Computed values

NbW2Mo4 (space group I4mm) by PET-OMAD-S (machine-learned potential) => compression modulus 252 GPa
Ga3Al2NP4 (space group Cm) by SevenNet-0 (machine-learned potential) => compression modulus 77 GPa
LiRuO3 (space group Pnma) by PBEsol => compression modulus 145 GPa
La8AgCu2 (space group C2/m) by PET-MAD-S 1.6 (machine-learned potential) => compression modulus 32 GPa
Co2Cu5Al (space group R-3m) by EAM (force field) => compression modulus 100 GPa
PdNi4 (space group C2/m) by MEAM (force field) => compression modulus 187 GPa
TlNiGaF6 (space group P312) by PBEsol => compression modulus 43 GPa
Nb4MnFe5Al2 (space group Amm2) by PBEsol => compression modulus 211 GPa
AlGaS2Se (space group Cc) by r2SCAN => compression modulus 33 GPa
La2RuCo3 (space group P63/mmc) by PBEsol => compression modulus 130 GPa
PtNi2Cu3 (space group P3m1) by r2SCAN (remark: doubtful) => compression modulus 188 GPa
HfZrAl (space group P6_3/mmc) by r2SCAN => compression modulus 113 GPa
BaAgSn (space group P2_13) by PBEsol => compression modulus 42 GPa
Sr4Te3Se5 (space group P1) by PBEsol => compression modulus 37 GPa
V3MnGa2C2 (space group P3m1) by PBEsol => compression modulus 190 GPa
Ba2Ca2SbBiS (space group I4mm) by SevenNet-0 (machine-learned potential) => compression modulus 29 GPa
RuCo2NiRh2Al6 (space group Pmm2) by PBEsol => compression modulus 200 GPa
MgCd3SSe3 (space group Pm) by PET-OMAD-S (machine-learned potential) => compression modulus 51 GPa
Cs2Pb2IBr5 (space group Cm) by r2SCAN => compression modulus 17 GPa
AlBiO4 (space group Cmmm) by r2SCAN => compression modulus 195 GPa
Ca2CuGe2 (space group C2/m) by PBEsol => compression modulus 62 GPa
MnNb5Ge2 (space group P-4m2) by PET-OMat-S (machine-learned potential) => compression modulus 164 GPa
Cu4C4N4SeS3 (space group R3m) by PET-OMat-S (machine-learned potential) => compression modulus 47 GPa
Sr2IrAuIn4 (space group Amm2) by PBEsol => compression modulus 58 GPa